DFT results

At the MACE-MPA-0 (machine-learned potential) level, ZnHgTe2 (R3m) (ε_biax = +3.6% in the (11-20) plane) shows an energy relative to the unstrained structure of 18.69 meV/atom and an average in-plane normal stress (+ tensile, − compressive) of 2.418 GPa.